[DFT-r2SCAN] Ni2AgCuIn8 (space group P422): B0 = 78 GPa